DFT results

When Si-O bond breaking by HF(aq) plus H₃O⁺(aq) in SiO₂ modeled as a Si(OH)F₂-OSiH₃ cluster (3 further explicit waters, etchant at 1 mol/L, its parts already together, associative path) is calculated with PBE0-D3(BJ)/SMD//B3LYP-D4 (remark: this method missed its lab check), the activation free energy at 25 °C (largest rise from the reactants or any earlier minimum) is 52.1 kJ mol⁻¹ and the log₁₀(k_TST/s⁻¹) per bond (25 °C, [preassociated etchant] = 1 M) is 3.7.
When the point defect Cᵢ in rhombohedral barium titanate is calculated with HSE06, the d_min(C–O), q = +4 is 1.27 Å, the d_min(C–O), q = +2 is 1.27 Å, the d_min(C–O), q = -1 is 1.30 Å and the d_min(C–O), q = -2 is 1.34 Å.
We ran r2SCAN-D4//PBE0-D3(BJ) on the gas-phase reaction AgEt → AgH + C2H4 (remark: not checked against measurements) and found that its ΔH‡ (298 K), one step is 226.2 kJ mol⁻¹.
We ran PBEsol on Co_5 on clean Ta-terminated θ-TaN(0001) (unreacted with the surface) (remark: the same calculation in r2SCAN+rVV10 missed its lab check; the program warned about an electronic state; its magnetic state differs between methods) and found that its energy of the heaped or upright form less the flat-lying form is 1.92 eV.